Simulation summary

At the ωB97M-V/SMD//B3LYP-D4 with no outer waters level, the formation of [Ni(NH₃)₄(H₂O)₂]²⁺ from [Ni(NH₃)₃(H₂O)₃]²⁺ and NH₃ in aqueous solution with release of H₂O (remark: this method missed its lab check; the method's mean absolute error on like measurements is 8.1 log units) shows a log10 of the binding constant at 25 °C of 3.8 and a standard Gibbs energy of reaction at 25 °C of -21.5 kJ/mol.
At the a collision-limit estimate on CCSD(T)//PBE0-D3(BJ) with Lindemann falloff level, the gas-phase reaction Ir(hfac)(CO)2 → Ir(CO)2 + hfac (hfac: hexafluoroacetylacetonate) (remark: not checked against measurements; spin-orbit coupling is treated only roughly) shows a log10 of an upper bound on the rate constant in s⁻¹ (300 °C, in 100 Pa of N2) of -20.7.
According to B2GP-PLYP-D3(BJ)//ωB97X-D3(BJ), the gas-phase dissociative electron attachment e⁻ + MoEt → Mo + C2H5⁻ (remark: not checked against measurements) has a thermochemical threshold energy at 0 K of 2.26 eV.
According to r2SCAN meta-GGA, an O atom (bonded to 2 In and 1 Ga at 1.81 to 2.09 Å) in amorphous In-Ga-O with In:Ga = 3:1 (pristine, quenched model 1) (remark: such values missed their lab check; a learned potential made the glass) has a quadrupole coupling C_Q of ¹⁷O of 5.65 MHz and a field-gradient asymmetry η of 0.30.
At the r2SCAN+rVV10 level, an O atom (in F4HOW; bonded to H and W, and to Ga of the surface) of the adsorbed product of the step O-WF5* + H2O → O-WF4(OH)* + HF (earlier: WF6 binds at O-H and loses F as HF) on a-InGaZnO₄ (6.9 OH/nm²) (surface concentration Γ = 0.86 nm⁻²) (remark: one small patch, and a learned potential made the glass; the surface is metastable, as it has a lower form; the product may have lower forms) shows a bond length O-H of 0.96 Å, a bond length O-W of 2.10 Å, a bond length O-Ga (to the surface) of 1.93 Å and a height above the adsorbate-free surface's top heavy atom of 0.5 Å.
According to CCSD(T)//PBE0-D3(BJ), the gas-phase reaction Hf(OMe)4(AsH3) → Hf(OMe)4 + AsH3 (remark: not checked against measurements) has a bond dissociation enthalpy at 298 K of 10.5 kJ/mol.
At the rev-vdW-DF2//r2SCAN+rVV10 level, SiHMe3 adsorbed on Si(100)-(2×1), with one Cl on each dimer atom (molecular adsorbate, areal density 0.85 nm⁻²) (remark: not checked against measurements) shows an adsorption energy (negative if bound) of -0.26 eV.
According to RPBE//rev-vdW-DF2, TaNCl2 adsorbed on N-terminated ε-TaN(10-11) (remark: the same calculation in rev-vdW-DF2 missed its lab check; some starts fell apart, so it may be short-lived) has a formation energy (against Ta(s), HCl(g), NH3(g) and H2(g)) of -4.34 eV.
According to transition-state theory on r2SCAN+rVV10, a single Au atom adsorbed on Mo(110) (remark: this method missed its lab check on barriers) has a rate per path of hopping in the easiest direction (25 °C) of 6.7e+07 s⁻¹, a rate per path of hopping in the easiest direction (100 °C) of 4.3e+08 s⁻¹, a rate per path of hopping in the easiest direction (250 °C) of 3.5e+09 s⁻¹ and a rate per path of hopping in the easiest direction (400 °C) of 1.1e+10 s⁻¹.
At the r2SCAN ΔSCF level, the O atom (of those within 4 Å) whose 1s level changes most at an O vacancy (charge 0) in amorphous Ga-Zn-O with Ga:Zn = 1:5 (remark: not checked against measurements; a learned potential made the glass) shows a core-level O 1s binding-energy shift (relative to its element's mean in the defect-free film, mean over 8 sites) of -0.27 eV, a core-level O 1s binding-energy shift (relative to its element's mean in the defect-free film, lowest of 8 sites) of -0.84 eV, a core-level O 1s binding-energy shift (relative to its element's mean in the defect-free film, highest of 8 sites) of 0.34 eV and a scatter (1σ) of the core-level O 1s binding-energy shift (over 8 sites) of 0.38 eV.
At the r2SCAN on r2SCAN+rVV10 geometries level, a free-standing (001) film of 6 cation layers cut from polar orthorhombic (Pca21) Hf0.5Zr0.5O2 (polar axis c, Hf and Zr in alternate planes, with 4 H2O taken up on each face and 1 × (H⁺ taken off on the positive face and H⁺ added on the negative face) per 26 Å² cell) (remark: not checked against measurements; some molecules are loosely bound and turn easily; sensitive to the arrangement of H) shows a vacuum level at the polarization's positive face minus that at its negative face of -0.16 eV.
At the HSE06 on r2SCAN geometries level, a Zn atom (bonded to 4 O; 2.73 Å from the defect) at interstitial H (charge +1; as a hydroxyl; nearest metals In at 2.5 Å, Zn at 2.7 Å, In at 2.8 Å, Ga at 2.9 Å and In at 3.1 Å) in amorphous In-Ga-Zn oxide (In:Ga:Zn = 2:1:2) (remark: such values missed their lab check; a learned potential made the glass) shows a quadrupole coupling C_Q of ⁶⁷Zn of -24.1 MHz.
According to r2SCAN+rVV10//rev-vdW-DF2, the reaction N2H4* + Cl* → NH2NH* + HCl* on Ru(0001) precovered with 6.9 Cl per nm² (1.02 nm² cell) (remark: the same calculation in rev-vdW-DF2 missed its lab check on clean surfaces' barriers; an adsorbed state may be short-lived; the barrier may be too high, as the path starts above the reactants' lowest state) has a reverse activation barrier from the separately adsorbed products of 0.45 eV.
At the scalar-relativistic r2SCAN level, the Ge–Mo pair (neutral atoms, isolated) (spin-polarized (unrestricted), lowest state found) (remark: spin-contaminated, so the true ground state's may differ) shows a net number of unpaired spins (2 Å apart) of 4 and a net number of unpaired spins (2.2 Å apart) of 4.
According to r2SCAN+rVV10, one N2 molecule in amorphous HfSiO4 (at one cell's bottleneck, in a ring of 3 Hf, 4 Si and 7 O atoms, centred 1.52 Å from the nearest atom of the undisturbed glass, closest contact N to Hf 2.27 Å) (remark: not checked against measurements; a learned potential made the glass) has a barrier to permeation (highest point of the easiest path through the glass, relative to the free gas) of 1.78 eV, a barrier to diffusion (highest point of the easiest path through the glass, relative to the lowest site) of 2.13 eV and a zero-point correction to the barrier to permeation of 0.08 eV.
According to transition-state theory on r2SCAN-D4//PBE0-D3(BJ), the gas-phase reaction AsBr3 + H2O → AsBr2(OH) + HBr (remark: not checked against measurements; the barrier from the reactants' complex may be much higher) has a log10 of the rate per molecule in s⁻¹ under 100 Pa of the co-reactant (200 °C) of -2.7, a log10 of the rate per molecule in s⁻¹ under 100 Pa of the co-reactant (300 °C) of -1.8 and a log10 of the rate per molecule in s⁻¹ under 100 Pa of the co-reactant (400 °C) of -1.1.